vdW-DF3-opt2 predicts that a neutral vacancy on the Ta sublattice (VTa) in trigonal Hf₂TaS₂Se₄ [P3m1, trigonal] (vs. pure elements, 36 atoms/cell) (remark: doubtful: it includes the strain energy of another functional's geometry) has a formation energy of 3.02 eV. PBEsol+SOC gives Li2IrI5Br [Cm] (remark: doubtful: it includes the strain energy of another functional's geometry) an energy of mixing from Li2IrBr6 and Li2IrI6 in the P-31m structure of 1.128 meV/atom. PBEsol gives a neutral Ti-on-In antisite (TiIn) in hexagonal Ti₄InSnC₂ [P-6m2, hexagonal] (32-atom simulation cell) a density of states within about 0.4 eV of the Fermi level of 0.554 states/eV per atom. HISS predicts that the (001) surface plane of monoclinic RbBS₃ [P2₁/c, monoclinic] (thickness t = 11.2 Å) has a theoretical smallest direct gap of 3.862 eV. HSE06 predicts that Cd2ZnSeTe2 [Cm] has a theoretical smallest direct gap of 1.563 eV. r²SCAN gives the (110) surface plane of monoclinic Na₅Cl₄Br [C2/m, monoclinic] (thickness t = 7.6 Å) an electron affinity of 1.64 eV. r²SCAN predicts that S replacing Br (SBr) (next to 2 Ca and 1 Mn) in a sheet of Ca₂MnBr₆ (1/18 substitution) (remark: doubtful) has an ionization potential of 6.92 eV. r²SCAN predicts that a neutral vacancy on the In sublattice (v_In) (site 2 of 2) in rhombohedral MgIn₂VO₆ [R3, rhombohedral] (40-atom simulation cell) has a net spin moment of the cell of 1 μB and a largest spin moment on one atom of 0.803 μB. HSE12s predicts that rhombohedral Al₂Fe₂₅ [R-3m, rhombohedral] (distant pair) (remark: doubtful: it includes the strain energy of another functional's geometry) has an interaction energy of the pair (negative for attraction) of 76.26 eV. HSE06 gives tetragonal Ti₈Al [I4/mmm, tetragonal] a density of states within about 0.2 eV of the Fermi level of 0.677 states/eV per atom. r²SCAN gives monoclinic Ti₄TaW₁₃ [Cm, monoclinic] (distant pair) a shortest distance between the two Ta atoms of 4.434 Å. PBEsol+SOC gives the (110) surface of CrRuIrGa [F-43m] (6.3 Å film) (remark: not the ground state) a net magnetic moment of 0.46 μB per atom. PBEsol+D3 gives Cd replacing B (CdB) (site 2 of 2) in β-calcium tetraborate (1/16 substitution) a net spin moment of the cell of 1 μB and a largest spin moment on one atom of 0.496 μB. r2SCAN+SOC gives a neutral Sc-on-Pd antisite in Sc2PdAg [Fm-3m] (32-atom cell, from the pure elements) a formation energy of 2.54 eV. r²SCAN gives orthorhombic RuIrO₄ [Cmmm, orthorhombic] a formation energy of -1.09 eV per atom. r2SCAN+D4+SOC predicts that the (010) surface plane of monoclinic MgCdTe₂ [C2/m, monoclinic] (thickness t = 6.3 Å) (remark: doubtful: it includes the strain energy of another functional's geometry) has a surface energy of 0.66 J/m². PET-OMat-S (machine-learned potential) gives monoclinic Sc₂Zr₃C₄ [C2/m, monoclinic] a shear modulus (Hill average) of 107.6 GPa, a Young's modulus (Hill average) of 257.1 GPa, a Poisson's ratio (Hill average) of 0.195, a longitudinal speed of sound in a polycrystal of 7.380 km/s, a transverse speed of sound in a polycrystal of 4.543 km/s and an elastic Debye temperature of 611.1 K. optB86b-vdW predicts that rhombohedral ZnGa₄As₄S [R3m, rhombohedral] (remark: doubtful: it includes the strain energy of another functional's geometry) has a formation energy of -0.41 eV per atom. PBEsol gives Al3Ga3As2Sb4 [C222] a formation energy of 0.01 eV per atom. PBEsol gives Ti replacing Cr (TiCr) in tetragonal Cr₂Pt₉Cu [P4/mmm, tetragonal] (1/8 substitution) a substitution energy of -2.73 eV. PBEsol predicts that the (101) surface plane of tetragonal La₅AgIn₄ [P4/mmm, tetragonal] (thickness t = 10.9 Å) has a surface energy of 1.11 J/m². HSEsol gives monoclinic Cu₂Al₂S₃Se [C2, monoclinic] a theoretical widest gap near the Fermi level of 2.785 eV and a theoretical gap between filled and empty levels of 2.785 eV. r2SCAN+rVV10 predicts that tetragonal Sc₄Ru₃Fe [I4/mmm, tetragonal] has a density of states within about 0.2 eV of the Fermi level of 0.591 states/eV per atom, a spin polarisation near the Fermi level of -12.33 % and a largest spin moment on one atom of 2.804 μB. PBEsol gives BaSrLaFeO6 [F-43m] (remark: not the ground state; doubtful) a hole mass (harmonic mean over directions) of 1.708 m_e. r²SCAN predicts that tetragonal TaIr₄Al₅ [P4/mmm, tetragonal] has a density of states within about 0.4 eV of the Fermi level of 0.243 states/eV per atom. PBEsol predicts that orthorhombic Ca₈PdAu₅Zn₂ [Fmm2, orthorhombic] has a volume of 24.5 Å³ per atom. r²SCAN predicts that the (101) surface plane of tetragonal BaNiGe [P4/nmm, tetragonal] (thickness t = 11.3 Å) has a surface energy of 0.63 J/m². r²SCAN gives a neutral Ru vacancy (next to 2 Nb, 2 Ta and 4 Ti) in Ti3Ta2NbRu6 [I4/mmm] (24-atom cell) a mean outward shift of the defect site's first shell of neighbours of -0.069 Å and a largest shift of a host atom of 0.091 Å. r²SCAN predicts that tetragonal SrCuGe [P4/nmm, tetragonal] has a density of states within about 0.4 eV of the Fermi level of 0.485 states/eV per atom. LAK gives tetragonal Y₄SbP₂Bi [P4/mmm, tetragonal] a theoretical band gap of 0.00 eV. PBEsol gives In replacing Pd (InPd) (site 2 of 4) in tetragonal Y₂Pd₉Te [P4/mmm, tetragonal] (1/36 substitution) a substitution energy of -0.32 eV. HISS predicts that a film with its surfaces parallel to the (11-20) planes of HfAgZn (thickness ≈ 9 Å) has a theoretical band gap of 0.00 eV.